DFT results

According to rev-vdW-DF2//r²SCAN+rVV10, the reaction [C2H3O2]* + Ru(C6H6)(chd) → [C2H3O2]Ru(C6H6)* + chd (Ru(C6H6)(chd) = (benzene)(1,3-cyclohexadiene)ruthenium) at a full inhibitor layer of acetic acid (bound by AcOH → C2H3O2* + ½ H2; 7.6 per nm²) on pristine Ru(0001) (in-plane cell area 1.57 nm²) (remark: not checked against measurements) has a reaction energy from the separated reactants to the separated products of 3.00 eV.

At the LAK on r²SCAN geometries level, an In atom (bonded to 5 O at 2.09 to 2.25 Å) in a-In–Ga–Zn–O with cation ratio In:Ga:Zn = 4:2:3 (pristine, quenched model 6) (remark: such values missed their lab check, which had only other elements; a learned potential made the glass) shows a QCC C_Q for In-115 of -167 MHz.

At the LAK on r²SCAN geometries level, a Zn atom (bonded to 4 O; 3.94 Å from the defect) at interstitial H (charge -1; as a hydroxyl; nearest metals Zn at 2.3 Å, In at 2.5 Å, Ga at 2.6 Å, In at 2.8 Å and In at 3.4 Å) in amorphous In-Ga-Zn oxide (In:Ga:Zn = 3:2:1) (remark: such values missed their lab check; a learned potential made the glass; it may ionize in a larger cell; metals trap two of the electrons, and in HSE06 such forms are almost never as stable as charge +1; the sign means little, as η is near 1) shows a ⁶⁷Zn quadrupolar coupling constant C_Q of 34.9 MHz.

According to ωB97M-V//ωB97X-D3(BJ), the gas-phase dissociation Hf(CH2Ph)Cl3⁻ (rearranged) → Hf(CH2Ph)Cl2 + Cl⁻ (remark: not checked against measurements) has a ΔE_diss(0 K) of 2.57 eV.

According to ωB97M-V//PBE0-D3(BJ), the gas-phase reaction InMe2(NHiPr) → InMe2 + NHiPr (remark: not checked against measurements) has a bond dissociation enthalpy (BDE) at 298 K of 295.4 kJ/mol, a reaction Gibbs free energy at 298 K and 1 bar of 239 kJ/mol, a reaction Gibbs free energy at 500 K and 1 bar of 198 kJ/mol and a reaction Gibbs free energy at 700 K and 1 bar of 156 kJ/mol.

At the RPBE//r²SCAN+rVV10 level, the reaction PH3(g) → PH2* + H* (dissociative adsorption) at two neighbouring rebonded atoms at a step's foot (bare Ge and bare Ge) on otherwise H-covered Si(001)-(2×1) with SB steps (rebonded) (in-plane supercell area 4.73 nm²) (remark: not checked against measurements) shows an energy of adsorption before reaction, with negative values for bound states of -0.58 eV and a product energy referenced to the separated reactants of -1.48 eV.

According to dielectric-dependent range-separated hybrid r²SCAN, W on Mo's site beside a vacancy of S in free-standing monolayer 2H-MoS2 (remark: a charge is only barely stable) has a q at E_F = E_VBM + E_g/2 of 0.00 e, a most positive thermodynamically stable charge of 1 e and a smallest stable q (signed) of -1 e.

According to rev-vdW-DF2, Ag substituting for one Ni atom at a depth of 2.1 Å in Al/Ni-terminated NiAl(110) (remark: this method missed its lab check on pure metals) has an Ag-for-Ni substitutional energy E_subst (reference states: pure solid Ag, pure ferromagnetic solid Ni) of 1.51 eV and an E_seg (vs. equivalent site 4.2 Å deep, negative when this site is preferred) of -0.20 eV.

At the RPBE//r²SCAN+rVV10 level, the reaction CH3* → CH2* + H* (decomposition of an adsorbed fragment; the group's H moves to a surface C atom that is bonded to its site) at the two atoms of one dimer (C-CH3 and bare C) on otherwise H-covered diamond(001)-2×1 (1.01 nm² cell) (remark: r2SCAN+rVV10 missed its lab check on barriers) shows an activation energy barrier (E_a) of 1.50 eV and a reverse activation barrier E_a(rev) of 1.71 eV.

According to DD-r²SCAN + one-dimensional multiphonon theory with HSE06 coupling, Sn replacing In paired with a missing O atom (Sn_In–v_O) in InGaZnO₄ in P2/m (ordered cation sublattice, sites In(6 O, d̄ = 2.19 Å) and O(3 In + 1 Zn, d̄ = 2.12 Å), M = 1 μB at q = +2 and 0 μB at q = +1) (remark: one charge is never the lowest (negative U); the pair isn't bound at some charges; near or past the s-wave limit, so it only shows fast capture; such values missed their lab check badly, and real capture can be far faster) has an electron-capture cross section of the +2 charge state at 300 K, direct multiphonon process of 3.6e-13 cm².

According to r²SCAN on r²SCAN+rVV10 geometries, an isolated ZrO₂(111) slab of 5 cation planes built from the cubic P4̄3m phase (after replacement of 2 O with 2 NH per 45 Å² on each of the two surfaces) (remark: not checked against measurements) has an energy of the uncleaved crystal above the bulk monoclinic phase (space group P21/c) of 112.2 meV per cation.

According to scalar-relativistic r²SCAN, a pair of neutral Cu and Se atoms in vacuum (lowest state identified, negative values mean the selenium end is negative) has an electric dipole moment μ(r = 0.25 Å) of 3.38 D, an electric dipole moment μ(r = 0.3 Å) of 2.95 D, an electric dipole moment μ(r = 0.35 Å) of 0.71 D, an electric dipole moment μ(r = 0.4 Å) of 0.95 D, an electric dipole moment μ(r = 0.45 Å) of 2.90 D and an electric dipole moment μ(r = 0.5 Å) of 2.91 D.

At the r²SCAN-D4//ωB97X-D3(BJ) level, the gas-phase protolysis MoH2Cp2 + CH3OH → MoH2(CH3O)Cp + CpH (remark: the same calculation in ωB97M-V missed its lab check on activation energies; the saddle lies below the separated products) shows a ΔH‡ (298 K, singlet path, vs. separated reactants) of 126.2 kJ/mol.

According to rev-vdW-DF2//r²SCAN+rVV10, the reaction HCl(g) → HCl(surface, split or whole) on initially bare monoclinic HfO2(-111), after adsorbing 6.9 HCl per nm² (1.31 nm² cell) (remark: not checked against measurements; a rebuilt layer, which a real surface needn't reach) has an avg. reaction energy, zero to current coverage of -1.30 eV and a mean reaction energy between 5.3 nm⁻² and this coverage of -0.68 eV.

According to RPA@PBEsol//r²SCAN+rVV10, adsorbed methanol on the bare (110) surface of tungsten (intact molecule, surface coverage 0.88 nm^-2) (remark: not checked against measurements) has an adsorption energy (negative if bound) of -0.82 eV.

At the HSE06 (relaxed in HSE06) level, F on O's site in amorphous Ga-Zn oxide (Ga:Zn = 1:5) (at an O site originally bonded to Zn at 1.89 Å, Zn at 1.94 Å, Zn at 1.96 Å, Zn at 2.19 Å) (remark: a learned potential made the glass; not checked against measurements; one site in one model; the ion has left its site, so it's more like an interstitial near a neutral vacancy) shows a charge-state transition level (-/+) under the CBM of -0.15 eV.

At the r²SCAN+rVV10 level, VOCl₃ adsorbed on hydroxylated α-cristobalite SiO₂(101) with 4.9 single Si–OH groups per nm² (intact molecule, surface coverage 0.61 nm^-2) shows a sum of the net atomic Bader charges over the adsorbate of -0.05 e and an adsorption-induced vacuum level shift of 0.19 eV.

According to ωB97M-V/C-PCM//B3LYP-D4, the aqueous cleavage of the Si-O bond of Si(CH2NH2)(OH)2-OSiH3 (a cluster model of a low-k film or a silane's monolayer) by HF2⁻ (with 3 extra explicit water molecules and 1 M etchant, via an associative route) (remark: this method missed its lab check) has a ΔG of the reactant complex vs. separated reactants (25 °C) of -53.0 kJ/mol, an activation free energy from the separated reactants to the first transition state (Si–F bond formation) at 25 °C of -30.5 kJ/mol, a free energy of the adduct intermediate relative to the isolated reactants at 25 °C of -49.0 kJ/mol, a relative free energy of TS2 at 25 °C (Si-O cleavage, separated reactants taken as zero) of -9.8 kJ/mol and a ΔG(separated reactants → product complex) at 25 °C of -34.9 kJ/mol.

At the PBE0-D3(BJ) on r²SCAN+rVV10 geometries level, the reaction As-Se + H2O → As-OH + H-Se of one molecule with one As-Se bond in a-As₂Se₃ (at one 2.4 Å bond picked as typical, with the attacked As bonded to 3 Se, and the leaving Se to 1 Se and 1 As at an angle of 97° to the bond) (remark: the same calculation in r2SCAN+rVV10 missed its lab check on reaction energies; a learned potential made the glass) shows an overall reaction energy from the free gas molecule and guest-free glass to the product (negative if downhill) of 0.60 eV.

According to ωB97M-V//ωB97X-D3(BJ), gaseous CoOF2 (name: difluorooxocobalt) has a Co 3d character of the vertically ionized orbital of 82 %, a Co 4s character of the vertically ionized orbital of 9 %, a F 2p character of the vertically ionized orbital of 6 % and an rms radius of the hole orbital for vertical ionization of 0.9 Å.

At the DFT-r2SCAN level, cobalt segregated at the Cu(111)∥Ru(0001) coincidence interface (one impurity atom per 0.72 nm², near-coincidence match of 13:12 surface cells, in-plane rotation 16.1°, misfit accommodated by straining the ruthenium -2.7% and -2.7%) (remark: this method missed its lab check; an idealized interface, with no sites tried inside the Ru; the conductor would break within itself first) shows a Rice-Wang strengthening energy per solute atom (positive = strengthening, negative = embrittling), solute remaining on the Cu surface of 0.16 eV and a ΔW_sep per unit area, solute staying with the Cu slab on separation of 0.04 J/m².

At the rev-vdW-DF2//r²SCAN+rVV10 level, MeSH adsorbed on β-Si3N4(0001) with 6.0 F and 6.0 NH per nm² (coverage 0.67 per nm², intact) (remark: not checked against measurements) shows an adsorption energy (negative if bound) of -0.39 eV.

According to DFT-HSE06, a-InGaZnO (In:Ga:Zn = 3:1:2) with one O atom replaced by N (remark: a learned potential made the glass; not checked against measurements, and a related check on crystals missed; the sites that gave a value needn't be typical) has a width (standard deviation) of the distribution over sites of V_O filling energies (from half a molecule of N₂, charge going from 0 to -1, E_F = E_CBM) of 0.35 eV and a width (standard deviation) of the distribution over sites of V_O filling energies (from half a molecule of N₂, charge going from +2 to -1, E_F = E_CBM) of 0.97 eV.

At the r²SCAN on r²SCAN+rVV10 geometries level, a C atom (bonded to H and 2 O) of intact adsorbed HCOOH on amorphous Al₂O₃ with a surface fluorine density of 7.2 nm⁻² (surface coverage 0.90 nm⁻²) (remark: one small patch, and a learned potential made the glass; the surface is metastable, as it has a lower form; less sure, as electrons probably drifted into a level that the hole pulls down) shows a Bader charge on C in the core-hole state, including the charge of the hole of 0.59 e and a ΔN_Bader of the adsorbate (core-hole state minus ground state, overestimates charge transfer) of 0.40.

According to HSE06 on r²SCAN geometries, an O vacancy (charge +1; the missing O was bonded to 4 Zn; nearest metals Zn at 2.0 Å, Zn at 2.1 Å, Zn at 2.2 Å, Zn at 3.2 Å and Zn at 3.3 Å) in a-In–Ga–Zn–O with cation ratio In:Ga:Zn = 1:1:4 (remark: not checked against measurements; a learned potential made the glass; this form is never the stable one in HSE06) has a square root of the second central moment of the full EPR spectrum due to In, Ga and H hyperfine interactions of 11.2 mT, a standard deviation of the complete electron paramagnetic resonance line shape from hyperfine coupling to all indium, gallium and hydrogen nuclei but the single largest contributor of 8.1 mT and a participation ratio (PR) of the spin density as a fraction of a roughly 160-atom cell of 0.059.

According to r²SCAN on PBEsol geometries, titanium atoms randomly occupying tantalum lattice sites in Ta₂N in P3̄m1 (18% of Ta sites, equivalent to 12.1 per 100 total lattice sites) has an approximate percentage of the projected density of states at E_F on Ta atoms of 76 %, an approximate percentage of the projected density of states at E_F on N atoms of 4 % and an approximate percentage of the projected density of states at E_F on Ti atoms of 19 %.

At the B3LYP-D4/C-PCM with no outer waters level, C₂H₈O₇P₂ in an aqueous medium (singlet, closed by a hydrogen bond from an acidic OH to another of its oxygens, protonated at alcohol O and phosphoryl O ×4; ligand, in any protonation state: 1-hydroxyethane-1,1-diphosphonate) shows a highest vibrational wavenumber in the harmonic approximation of 3749 cm-1.

At the a mean-field microkinetic model on optB88-vdW//rev-vdW-DF2 (worse than guessing on published processes) level, IrSi thermal ALD (Ir(CH₂CHCH₂)(CO)₃ → SiH₂Cl₂ pulse sequence) on IrSi(011) (Si-terminated, b < a < c) (doses: 10 Pa for 2 s then 100 Pa for 10 s, with 5 s purges) (remark: this model missed its lab check; growth from the precursor alone may be false; the model has no sink for the precursor's carbon, so any that stays limits growth; no growth of IrSi, with solid C favoured; that may be false, as this functional puts deposition too far uphill; not yet steady) shows a net growth per cycle (GPC) of Ir at 100 °C of 0.00 atoms/nm², a net growth per cycle (GPC) of Si at 100 °C of 0.00 atoms/nm², a net growth per cycle (GPC) of Ir at 200 °C of 0.085 atoms/nm² and a net growth per cycle (GPC) of Si at 200 °C of 0.00 atoms/nm².

At the DFT-PBEsol level, the band of the Si-Si stretch of SiH3 bonded to Si (mixed with the motion of the slab's own bonds; 2 modes per cell) at the reacting site after the step Si2H6(g) → SiH3* + SiH3* (at the two atoms of one dimer (bare Si and bare Si)) on otherwise H-covered Si0.25Ge0.75(001)-2×1 (2.5 nm² cell) (remark: the product may have lower forms) shows a mean bond distance of the stretching bonds of 2.337 Å.

According to ωB97X-D3(BJ), gaseous Cu(CO)2⁺ (singlet, cation of: dicarbonylcopper) has a Cu–C distance (center to ligand) of 1.935 Å and a C–Cu–C interatomic angle of 180 degrees.

According to LAK on r²SCAN geometries, an O atom (bonded to 3 Ga; 3.27 Å from the defect) at interstitial H (charge +1; as a hydroxyl; nearest metals Ga at 2.4 Å, Ga at 2.4 Å, Ga at 2.7 Å, Ga at 2.7 Å and Ga at 2.7 Å) in amorphous Ga₂O₃ (remark: such values missed their lab check; a learned potential made the glass) has a ¹⁷O quadrupolar coupling constant C_Q of 5.61 MHz.

According to ωB97M-V//ωB97X-D3(BJ), H⁻ production by DEA to gas-phase Zr(O)H with ZrO as the neutral fragment (remark: not checked against measurements; a ground state's spin is unsure; spin-contaminated) has a thermodynamic threshold energy at 0 K of 2.00 eV.